Calculated properties

With rev-vdW-DF2, we obtain for SiCl2N(CH3)2 on Si-terminated Mo3Si(110) a Bader charge on the adsorbate (net) of -0.58 e, a ΔΦ_ads at an area of 1.35 nm² per adsorbate of -0.22 eV and a top harmonic vibrational frequency of the adsorbed species of 3027 cm-1.
Calculations on SbBr3/hydroxylated α-Al2O3(0001), bridging OH density 15.3 nm⁻² (non-dissociative adsorption, θ = 0.73 nm⁻²) with RPBE-D3//r²SCAN+rVV10 (remark: not checked against measurements) yield a binding energy to the surface (negative if bound) of -1.24 eV.
With r2SCAN, we obtain for Ti on the Mo site at the (112)[1-10] symmetric tilt grain boundary in C11b MoSi2 (0.82 nm² per solute atom) (remark: not checked against measurements) a ΔW_sep per solute atom (Rice-Wang), solute at the most stable site of either fracture surface, negative for embrittlement of 0.12 eV, a ΔW_sep (solute at its lowest-energy fracture-surface site) of 0.02 J m-2 and a surface segregation energy from a substitutional site in bulk MoSi2, solute at its most stable site on either fracture surface (negative if bound) of -0.84 eV.
With B2GP-PLYP-D3(BJ)//ωB97X-D3(BJ), we obtain for the gas-phase dissociative ionization e⁻ + AlMe2(NH3) → AlMe(NH3)⁺ + CH3 + 2 e⁻ (remark: not checked against measurements) a 0 K thermochemical threshold energy of 8.44 eV.